* hexagonal In₂Sr₂PAs in P-6m2, in the unit cell of Sr₂Au₂PAs: HSE06 hybrid DFT computed band gap Eg 0.00 eV
* tetragonal Au₃Nb in P4/nmm: r2SCAN-L computed band gap Eg 0.00 eV